Benchmark for UGa3 (Pm-3m)

Density: lab: 9.686 g/cm³ (Cu3Au type, X-ray density) | calculated: r2SCAN meta-GGA 9.63 g/cm³; GGA-PBEsol 10.03 g/cm³